DFT results

BaZrO3(100) surface (Pm-3m), cubic perovskite structure, 16.8 Å slab, relaxed in the 1×1 cell, cut between atomic planes 2.10 Å apart, with Zr and O outermost on one side and Ba and O on the other, on the side cut with Ba and O outermost, for the outermost O atom
functional: DFT (r2SCAN)
remark: may depend on the slab's thickness
atomic displacement along the outward surface normal from the bulk-truncated position: -0.02 Å
lateral displacement relative to the bulk-terminated position: 0.00 Å
Bader effective charge Q: -1.43 e
shortest O-Zr interatomic distance: 2.04 Å

Ta (Im-3m), kink in a ledge lying along [001] on the (110) surface plane, for the tantalum atom having 12 neighbors in a 3.41 Å radius, on the unreconstructed high-index (10 5 -1) face with one kink every 8.2 Å and 7.0 Å wide terraces
functional: DFT-PBEsol
outward relaxation perpendicular to the vicinal surface relative to the bulk-terminated position: 0.05 Å
mean bond strain with respect to the bulk crystal: -0.3 %
εd − EF (occupied states only): -1.71 eV

Rh (Fm-3m), [1-12] step on the (110) surface, average over 7-fold coordinated Rh atoms (neighbors within 3.20 Å) on the stepped (11 9 -1) surface with 10.9 Å wide terraces and unreconstructed single-layer steps
functional: DFT-PBEsol
outward relaxation perpendicular to the vicinal surface relative to the bulk-terminated position: -0.12 Å
mean bond strain with respect to the bulk crystal: -2.1 %
εd − EF (occupied states only): -2.39 eV

Ni (Fm-3m), [11-2]-oriented open step edge on the (111) face, vicinal (132), 4.9 Å terraces, step height 1 ML, no reconstruction, Ni site with CN = 10 for r_cut = 2.94 Å
functional: DFT-PBEsol
outward relaxation perpendicular to the vicinal surface relative to the bulk-terminated position: 0.02 Å
mean bond strain with respect to the bulk crystal: -0.3 %
εd − EF (occupied states only): -1.92 eV
atomic magnetic moment: 0.67 Bohr magnetons

Co (P63/mmc), [0001] step on the (10-10) surface, average over 7-fold coordinated Co atoms (cutoff 2.92 Å) on the unreconstructed (3-1-20) vicinal surface, monolayer-high steps, 6.1 Å wide terraces with closely spaced top two planes, PBEsol minimum-energy edge termination with 7-fold coordinated Co as its least coordinated atom
functional: DFT-PBEsol
outward relaxation perpendicular to the vicinal surface relative to the bulk-terminated position: -0.10 Å
mean bond strain with respect to the bulk crystal: -2.1 %
εd − EF (occupied states only): -2.17 eV
atomic magnetic moment: 1.85 Bohr magnetons

CoSi2 (Fm-3m), (210) surface, fluorite-type structure, 15.4 Å slab, relaxed in the 1×1 cell, cut between atomic planes 0.59 Å apart, with Co outermost on one side and Si on the other, on the side cut with Si outermost, for the Co atom 1.71 Å below the outermost atom
functional: DFT (r2SCAN)
remark: r2SCAN probably overstates the clean faces' magnetism
atomic displacement along the outward surface normal from the bulk-truncated position: -0.05 Å
lateral displacement relative to the bulk-terminated position: 0.01 Å
Bader effective charge Q: -1.20 e
shortest Co-Si interatomic distance: 2.248 Å

TiN (Fm-3m), A step, running along a close-packed direction and exposing a square microfacet, on Ti-terminated (111) terraces, stepped (223) surface, 12.0 Å terraces separated by unreconstructed monolayer-high steps, edge termination favored by PBEsol at the middle of the chemical potential range, least coordinated site N with 3 neighbors, 1.3 N atoms per period above the bulk-plus-terrace count, evaluated for the N atom having 5 neighbors in a 2.53 Å radius
functional: DFT-PBEsol
outward relaxation perpendicular to the vicinal surface relative to the bulk-terminated position: 0.05 Å
mean bond strain with respect to the bulk crystal: -2.0 %

ZrB2(11-20) surface (P6/mmm), AlB2-type, 15.8 Å thick slab, relaxed (1×1) surface cell, cleaved between atomic layers 1.58 Å apart, both faces terminated by Zr and B, B atom 0.16 Å below the topmost atom
functional: DFT (r2SCAN)
atomic displacement along the outward surface normal from the bulk-truncated position: -0.09 Å
lateral displacement relative to the bulk-terminated position: 0.06 Å
Bader effective charge Q: -0.84 e
nearest-neighbor B-B distance: 1.708 Å

Sb(01-12) surface (R-3m), A7 structure, 15.8 Å slab, relaxed in the 1×1 cell, cut between atomic planes 2.92 Å apart, for the outermost Sb atom
functional: DFT (r2SCAN)
remark: may depend on the slab's thickness
atomic displacement along the outward surface normal from the bulk-truncated position: -0.27 Å
lateral displacement relative to the bulk-terminated position: 0.33 Å
Bader effective charge Q: -0.01 e
nearest-neighbor Sb-Sb distance: 2.876 Å

Mg(10-10) surface (P63/mmc), Mg atom 0.76 Å beneath the top atom of a relaxed 1×1 slab, 16.5 Å thick, cleaved across a 1.83 Å interlayer gap
functional: DFT (r2SCAN)
atomic displacement along the outward surface normal from the bulk-truncated position: 0.09 Å
lateral displacement relative to the bulk-terminated position: 0.00 Å
nearest-neighbor Mg-Mg distance: 3.117 Å

C(310) surface (Fd-3m), relaxed 18.0 Å-thick slab, p(1×1), cut dividing one plane's atoms between the two surfaces, C at a depth of 0.82 Å below the outermost atom
functional: DFT (r2SCAN)
atomic displacement along the outward surface normal from the bulk-truncated position: -0.04 Å
lateral displacement relative to the bulk-terminated position: 0.17 Å
Bader effective charge Q: 0.00 e
nearest-neighbor C-C distance: 1.41 Å

CuBe (Pm-3m), (111) surface, 15.4 Å slab, relaxed in the 1×1 cell, cut between atomic planes 0.77 Å apart, with Cu outermost on one side and Be on the other, on the side cut with Cu outermost, for the Be atom 2.20 Å below the outermost atom
functional: DFT (r2SCAN)
atomic displacement along the outward surface normal from the bulk-truncated position: -0.08 Å
lateral displacement relative to the bulk-terminated position: 0.00 Å
Bader effective charge Q: 1.42 e
shortest Be-Cu interatomic distance: 2.202 Å

MoSi2, [1-10] step on the (110) surface, C11b structure, unreconstructed, one layer high, from the vicinal (3 3 -2) surface with terraces 11.7 Å wide, lowest-energy edge termination in PBEsol at midway chemical potentials, whose least coordinated atom is Si with 5 neighbours, with 1 more Si atom per period than the crystal and its terraces would have, mean over the Mo atoms with 8 neighbours within 3.13 Å
functional: DFT-PBEsol
outward relaxation perpendicular to the vicinal surface relative to the bulk-terminated position: -0.11 Å
mean bond strain with respect to the bulk crystal: -1.2 %
εd − EF (occupied states only): -2.42 eV

Ga2O3(111) surface (C2/m), β-gallia-type structure, axes b < c < a, β = 104°, 17.9 Å slab, relaxed in the 1×1 cell, cut between atomic planes 1.16 Å apart, with O outermost on both sides, on one of the slab's two faces, for the O atom 0.13 Å below the outermost atom
functional: DFT (r2SCAN)
remark: a lower structure may be missing
atomic displacement along the outward surface normal from the bulk-truncated position: -0.02 Å
lateral displacement relative to the bulk-terminated position: 0.13 Å
Bader effective charge Q: -1.27 e
shortest O-Ga interatomic distance: 1.814 Å

BP (F-43m), (110) surface, 19.2 Å slab, relaxed in the 1×1 cell, cut between atomic planes 1.60 Å apart, with B and P outermost on both sides, for the outermost P atom
functional: DFT (r2SCAN)
atomic displacement along the outward surface normal from the bulk-truncated position: 0.14 Å
lateral displacement relative to the bulk-terminated position: 0.06 Å
Bader effective charge Q: -0.31 e
shortest P-B interatomic distance: 1.919 Å

Ru (P63/mmc), alternating A- and B-type close-packed steps on the (0001) surface, vicinal (01-14) (terrace width 4.7 Å), single-layer steps of two alternating kinds, no reconstruction, Ru site with CN 11 (cutoff 3.15 Å)
functional: DFT-PBEsol
outward relaxation perpendicular to the vicinal surface relative to the bulk-terminated position: 0.05 Å
mean bond strain with respect to the bulk crystal: 0.0 %
εd − EF (occupied states only): -3.07 eV